Simulation summary

When CaAgTeF [P4/nmm] is calculated with an optimally tuned hybrid with spin-orbit coupling, the computed band gap is 2.37 eV.

We ran DD-RSH-CAM with spin-orbit coupling on 2H-AlCuO2 and found that its computed band gap is 4.34 eV.